Simulation summary

DFT-LDA run on monoclinic ZnCu2SiSTe3 (Cm, #8), selenium on the tellurium site (site 1 of 2), 1-in-12 replacement (remark: doubtful: it includes the strain energy of another functional's geometry) finished: substitution energy E_sub = -0.3 eV
rVV10 run on Hf4SnS7Se3 (P3m1), Zr substituting for Hf (site 3 of 4), 1 in 12 finished: substitution energy E_sub = 0.0 eV
r2SCAN meta-GGA run on rock-salt NbC (Fm-3m), Cd substituting for Nb, 1 in 16 finished: substitution energy E_sub = 5.7 eV
DFT (PBEsol) run on monoclinic Zn5CdSe4Te2 (Cm, #8), gold on the zinc site (site 5 of 5), 1-in-15 replacement finished: substitution energy E_sub = 1.8 eV
mBEEF run on zinc-blende HgSe (F-43m), Ir substituting for Hg, 1 in 16 (remark: doubtful: it includes the strain energy of another functional's geometry) finished: substitution energy E_sub = 2.3 eV
HSE06+D3(BJ) run on hexagonal AlGaTe2 (P-6m2, #187), zinc on the gallium site, 1-in-8 replacement (remark: doubtful: it includes the strain energy of another functional's geometry) finished: substitution energy E_sub = 0.6 eV
HSE06 hybrid DFT run on Ti2NbMo3N6 (R3), Zr substituting for Ti (site 1 of 2), 1 in 8 finished: substitution energy E_sub = 0.7 eV
DFT (PBEsol) run on hexagonal SnCsSb (P63mc, #186), tellurium on the antimony site, 1-in-8 replacement finished: substitution energy E_sub = -0.1 eV
vdW-DF2 run on wolframite-type WMgO4, nickel on the magnesium site, 1-in-8 replacement (remark: doubtful: it includes the strain energy of another functional's geometry) finished: substitution energy E_sub = 4.8 eV
r²SCAN+D4 run on monoclinic BaSbSe2F (P21/c, #14), rubidium on the barium site, 1-in-8 replacement finished: substitution energy E_sub = 4.1 eV
r2SCAN meta-GGA run on α-SnS (Pnma, #62), beryllium on the tin site, 1-in-16 replacement finished: substitution energy E_sub = -0.5 eV
WC run on orthorhombic Ga4Zn3NiSr2 (C222, #21), lead on the gallium site (site 1 of 3), 1-in-12 replacement (remark: doubtful: it includes the strain energy of another functional's geometry) finished: substitution energy E_sub = 0.6 eV
SevenNet-0 (machine-learned potential) run on CsCl-type AlRu, tungsten on the aluminum site, 1-in-16 replacement finished: substitution energy E_sub = 0.4 eV
r²SCAN+D3(BJ) run on Zn2In2S5 (R3m), P substituting for S (next to 1 Zn), 1 in 20 finished: substitution energy E_sub = 2.4 eV
r²SCAN+SOC run on rhombohedral CuNi2PdSc4 (R-3m, #166), cadmium on the palladium site, 1-in-4 replacement (remark: doubtful: it includes the strain energy of another functional's geometry) finished: substitution energy E_sub = 1.6 eV
r²SCAN+rVV10 run on monoclinic Ba3Si2As4 (C2/c, #15), lead on the arsenic site (next to 2 Si), 1-in-16 replacement (remark: doubtful: it includes the strain energy of another functional's geometry) finished: substitution energy E_sub = 2.0 eV
HSE06 hybrid DFT run on tetragonal ZrCs2Br5I (I4mm, #107), barium on the cesium site, 1-in-8 replacement (remark: doubtful: it includes the strain energy of another functional's geometry) finished: substitution energy E_sub = -0.4 eV
PET-OMat-S (machine-learned potential) run on hexagonal Ga2CuHf6 (P-62m, #189), silicon on the gallium site, 1-in-6 replacement finished: substitution energy E_sub = -0.8 eV
rVV10 run on 1T-TiS2, lutetium on the titanium site, 1-in-9 replacement finished: substitution energy E_sub = -0.2 eV
r2SCAN meta-GGA run on Ba4Ru3O10 (Cmce), Bi substituting for Ru (site 1 of 2), 1 in 6 finished: substitution energy E_sub = 1.8 eV
rev-vdW-DF2 run on monoclinic MoWNbSe6 (Cm, #8), nitrogen on the selenium site (site 3 of 6), 1-in-18 replacement (remark: doubtful: it includes the strain energy of another functional's geometry) finished: substitution energy E_sub = 0.8 eV
optB88-vdW run on hexagonal Nb3Te4 (P63/m, #176), iodine on the tellurium site (6-fold site), 1-in-16 replacement (remark: doubtful: it includes the strain energy of another functional's geometry) finished: substitution energy E_sub = 0.3 eV
SevenNet-l3i5 (machine-learned potential) run on tetragonal TiZr3N4 (I4/mmm, #139), carbon on the nitrogen site (next to 1 Ti and 5 Zr), 1-in-16 replacement finished: substitution energy E_sub = 1.5 eV
DFT (PBEsol) run on monoclinic MoZnO4 (P21/c, #14), chromium on the molybdenum site, 1-in-4 replacement finished: substitution energy E_sub = 1.0 eV